DFT results

formula, case, theory, remark, TS imaginary frequency (lower bound) [1/cm]
hydroxylated α-quartz SiO2(0001) (9.7 geminal silanols/nm²), "etch step (*O)SiF3 + HBr(g) → *OH + SiBrF3(g) (HBr breaking the last Si-O back bond; once the site has reacted with 1 HF), computational cell spanning 1.44 nm² in the surface plane", r²SCAN+rVV10, so low a frequency is only rough, 146
"otherwise chlorine-covered, 2×1-reconstructed (001) surface of silicon", "reaction C2H4(g) → C2H4* (addition to dangling bonds; one C atom bonds to each site) at the two atoms of one dimer (bare Si and bare Si), calculated in a cell of 2.36 square nanometers", r²SCAN+rVV10, so low a frequency is only rough, 159